adsorbate-free Mo (110) facet, surface Mo atom (bonded to 10 Mo, and to Cl of the adsorbate; level with the adsorbate-free surface's top heavy atom; one of 7 alike) beside the adsorbed product of the step WCl5 → WCl4* + Cl*, adsorbate coverage of 0.89 per nm²; PBEsol ΔSCF on r2SCAN+rVV10 geometries (remark: its lab check passed, but had no case like this; the product may have lower forms); molybdenum 3d5/2 electron binding energy below the Fermi level after calibration against a single experimental peak 227.70 eV; Mo 3d5/2 binding energy shift relative to the substrate peak -0.19 eV
metal-insulator-metal stack (monoclinic HfO2(010), Mo(110) electrodes, O excess of 5.6 atoms/nm²), mean line of the regular Mo atoms inside the electrode in a stack; PBEsol ΔSCF on r2SCAN geometries (remark: one small model of the interface); Mo 3d5/2 CEBE (zero at EF, scale calibrated to one measured line) 228.18 eV
hydroxyl-terminated wurtzite ZnO(0001) with bridging OH at a surface density of 5.6 nm⁻², Mo atom (bonded to 2 O and 2 Cl, and to O of the surface) of intact adsorbed MoO2Cl2, adsorbate coverage of 0.92 per nm²; PBEsol ΔSCF on r2SCAN+rVV10 geometries (remark: its lab check passed, but had no case like this; the slab has an unscreened polarization field; partly dissociated, with a bond stretched by over 18%; the slab's own field lowers the top's lines by roughly 0.2 eV against the substrate's; its calibration, in a metal, may not carry over; a bond of the surface opens; less sure, as electrons probably drifted into a level that the hole pulls down; functionals disagree widely; less sure for a transition metal in a compound); Mo 3d5/2 core-electron binding energy (CEBE) from the adsorbate-free substrate's vacuum level on a scale anchored to one measured line 234.95 eV
clean anatase-TiO2(101) slab, Mo atom (in MoO2; bonded to 2 O, and to 2 O of the surface) of the adsorbed product of the step MoO2Cl* → MoO2* + Cl* (earlier: MoO2Cl2 dissociates at its bond to Cl), adsorbate coverage of 0.86 per nm²; r2SCAN ΔSCF on r2SCAN+rVV10 geometries (remark: its lab check passed, but had no case like this; its calibration, in a metal, may not carry over; the product may have lower forms; functionals disagree widely; less sure for a transition metal in a compound); Mo 3d5/2 core-electron binding energy (CEBE) from the adsorbate-free substrate's vacuum level on a scale anchored to one measured line 237.53 eV
hydroxylated hexagonal La2O3(0001), with 10.0 OH per nm², Mo atom (in ClMoO2; bonded to 2 O and Cl, and to 2 O of the surface) of the adsorbed product of the step O-H* + MoO2Cl2 → O-MoO2Cl* + HCl, coverage 0.83 per nm²; r2SCAN ΔSCF on r2SCAN+rVV10 geometries (remark: its lab check passed, but had no case like this; one of several forms of this termination; the surface is metastable, as it has a lower form; its calibration, in a metal, may not carry over; the product may have lower forms; a little less sure, as it converged slowly; less sure for a transition metal in a compound); Mo 3d5/2 core-electron binding energy (CEBE) from the adsorbate-free substrate's vacuum level on a scale anchored to one measured line 235.99 eV
adsorbate-free Co (0001) facet, Mo atom (bonded to 6 F) of intact adsorbed MoF6, adsorbate coverage of 1.19 per nm²; PBEsol ΔSCF on r2SCAN+rVV10 geometries (remark: its lab check passed, but had no case like this; its calibration, in a metal, may not carry over; at best metastable, as a reacted form is lower; about the mean of a spin-split line; less sure for a transition metal in a compound); molybdenum 3d5/2 electron binding energy below the Fermi level after calibration against a single experimental peak 230.08 eV
a-HfO2 (6.7 OH/nm²), Mo atom (in Cl4MoO; bonded to O and 4 Cl, and to O of the surface) of reacted MoOCl4 (split into Cl3MoO (on O) and Cl (on Hf)), adsorbate coverage of 0.84 per nm²; PBEsol ΔSCF on r2SCAN+rVV10 geometries (remark: its lab check passed, but had no case like this; one small patch, and a learned potential made the glass; its calibration, in a metal, may not carry over; other products may be lower; less sure, as electrons probably drifted into a level that the hole pulls down; functionals disagree widely; less sure for a transition metal in a compound); Mo 3d5/2 core-electron binding energy (CEBE) from the adsorbate-free substrate's vacuum level on a scale anchored to one measured line 236.69 eV
bare, unpassivated (110) RuAl, Mo atom (in C5MoO5; bonded to 5 C and O, and to 2 Al of the surface) of reacted Mo(CO)6 (split into C5MoO5 (on Al and Ru) and CO (on Al and Ru)), adsorbate coverage of 1.00 per nm²; RPBE ΔSCF on r2SCAN+rVV10 geometries (remark: its lab check passed, but had no case like this; its calibration, in a metal, may not carry over; other products may be lower; less sure for a transition metal in a compound); molybdenum 3d5/2 electron binding energy below the Fermi level after calibration against a single experimental peak 227.51 eV
hydroxylated α-Al2O3(0001) slab carrying 15.3 bridging OH groups per square nanometer of surface, Mo atom (in Cl3HMoO; bonded to O and 3 Cl, and to O of the surface) of the adsorbed product of the step O-MoCl4* + H2O → O-MoCl3(OH)* + HCl (earlier: MoCl5 binds at O-H and loses Cl as HCl), adsorbate coverage of 0.73 per nm²; PBEsol ΔSCF on r2SCAN+rVV10 geometries (remark: its lab check passed, but had no case like this; its calibration, in a metal, may not carry over; the product may have lower forms; less sure, as electrons probably drifted into a level that the hole pulls down; about the mean of a spin-split line; functionals disagree widely; less sure for a transition metal in a compound); Mo 3d5/2 core-electron binding energy (CEBE) from the adsorbate-free substrate's vacuum level on a scale anchored to one measured line 235.49 eV